We ran r2SCAN+rVV10 on the HfB2(0001) [P6/mmm]/InP(111)B [F-43m] interface and found that its shortest interatomic distance across the interface is 2.52 angstrom and its interface dipole is -0.431 eV.